According to ωB97M(2)//PBE0-D3(BJ), the gas-phase reaction AsMe2(OEt) → AsMe2 + OEt (remark: not checked against measurements) has a bond dissociation energy at 298 K (as an enthalpy) of 307.6 kJ mol⁻¹.
According to r2SCAN, a pair made of a H interstitial and a Li substitutional on Al in wurtzite AlN (net charge 0, Cs with pseudo-C3v symmetry) has a H–N bond length at the defect of 1.014 Å, a d(H···N) from the defect H to the closest acceptor it faces of 2.528 Å, a Li–H bond length at the defect of 1.823 Å and a total spin moment m_spin of 1 μB.
According to ωB97M-V//ωB97X-D3(BJ), the reactant complex of the gas-phase reaction Hf(CH3O)3Cp + Si(OH)(NH2)3 → Hf(OSi(NH2)3)(CH3O)2Cp + CH3OH (singlet; second reactant: a molecular model of a silanol on nitride; surface modeled: silicon nitride) (remark: not checked against measurements) has an enthalpy relative to the separated reactants at 298 K of -59.6 kJ mol⁻¹.
According to rev-vdW-DF2, the band of the twist of GeH2 bonded to two Si (mixed with the wag of GeH2 bonded to two Si; one mode per cell) at the reacting site before the step Cl* + H* → HCl(g) (with both atoms from the first of two neighbouring top atoms that aren't dimerised (SiH-Cl and GeH-H); each site atom also has an outer H) on Si(001)-(2×1) slab with the remaining surface sites passivated by hydrogen (A_cell = 2.4 nm²) has a harm. freq. of 548 cm⁻¹.
According to rev-vdW-DF2, an adlayer of NH on Si-terminated Mo3Si(110) (1.35 nm² cell) has a work function for an areal density of 0.7 adsorbates per nm² of 4.49 eV, a layer-averaged Bader charge of the adsorbates at a surface density of 0.7 nm⁻² of -1.21 e, a work function for an areal density of 3.0 adsorbates per nm² of 3.95 eV, a layer-averaged Bader charge of the adsorbates at a surface density of 3.0 nm⁻² of -1.22 e, a work function for an areal density of 5.9 adsorbates per nm² of 3.01 eV and a layer-averaged Bader charge of the adsorbates at a surface density of 5.9 nm⁻² of -1.22 e.
According to rev-vdW-DF2 with HSE06 band edges, a La substitutional on Ce in cubic CeO2 (μi = μi(pure element) for every species) (remark: not checked against measurements) has a defect formation energy E^f for a mid-gap Fermi level of 1.44 eV and a stable charge state q at midgap EF of -1 e.
According to r2SCAN+rVV10, the reaction SiH2Cl* → SiH2* + Cl* (decomposition of an adsorbed fragment; the group's Cl moves to a surface Si atom that is three or more bonds from its site, and its Si atom bonds to a surface Ge atom that is two bonds from its site) at the two atoms of one dimer (Si-SiH2Cl and Si-Cl) on otherwise clean Si0.5Ge0.5(001)-(2×1) coherently strained to Si (−2.0% strain) (lateral cell area of 2.36 nm²) (remark: a state with two lone dangling bonds may have a lower, spin-polarized form; one random arrangement of the alloy; the reference surface relaxed to a lower form) has a ZPE(final state) − ZPE(initial state) of 0.00 eV.
According to LAK on r2SCAN geometries, an In atom (bonded to 5 O; 2.81 Å from the defect) at an O vacancy holding one H (charge -1; as H on metal; the missing O was bonded to 3 In and 1 Zn; nearest metals In at 2.1 Å, Zn at 2.3 Å, In at 2.5 Å, In at 2.8 Å and Ga at 3.0 Å) in amorphous-phase InGaZnO4 (remark: such values missed their lab check, which had only other elements; a learned potential made the glass; it may ionize in a larger cell; metals trap two of the electrons, and in HSE06 such forms are almost never as stable as charge +1; includes a lasting rearrangement of the glass; the sign means little, as η is near 1) has a ¹¹⁵In C_Q of 162 MHz.